Task: estimate the PBEsol result for NaTaO3 with the perovskite structure (biaxially strained (110) film, ε = 0%, space group P-1) (remark: not checked against measurements).
Answer: energy cost of straining the stress-free cell 0.6 meV per formula unit and ⟨σ∥⟩ (tension positive) 0.0 GPa